Simulation summary

Compound & Space group & Case & Method & Remark & Result \\
\hline
In2CuSn & C2/m & at 2 GPa & r2SCAN+D3(BJ) & - & density of states N(E) averaged over approximately EF ± 0.2 eV 0.361 states/eV per atom; average vF 11.81 10⁵ m/s \\
CrCoNa2O4 & P-3m1, #164 & - & SevenNet-0 (machine-learned potential) & - & elastic constant C44 24.91 GPa; VRH Poisson's ratio 0.303; polycrystalline longitudinal sound velocity 5.592 km/s; polycrystalline transverse sound velocity 2.971 km/s; Debye temperature derived from elastic moduli 448.6 K \\
Ge5Si & P-3m1, #164 & - & GGA-PBE & - & average volume per atom 23.5 Å³/atom \\
LaSn2Pb & P4/mmm & - & DFT-LDA & - & E_form -0.55 eV/atom \\
Ti3Hf2CN4 & C2/m, #12 & +3% biaxial strain in the (100) plane & PET-OMat-S (machine-learned potential) & - & E_strain 31.00 meV per atom; average of the two in-plane principal stresses (tension taken as positive) 14.56 GPa \\
PdCuIn & P3m1 & - & RPBE & - & density of states N(E) averaged over approximately EF ± 0.2 eV 0.368 states/eV per atom; average vF 8.210 10⁵ m/s \\
HAsTe3 & R-3, #148 & - & RPBE+D3 & doubtful: it includes the strain energy of another functional's geometry & E_form 0.29 eV/atom \\
RuWO5 & P4/mmm & - & GGA-PBEsol & - & density of states N(E) averaged over approximately EF ± 0.4 eV 0.490 states/eV per atom; spin polarization P close to the Fermi level 18.52 %; maximum site-projected spin moment 0.555 Bohr magnetons; ΔE relative to the I4mm configuration -5.039 meV per atom \\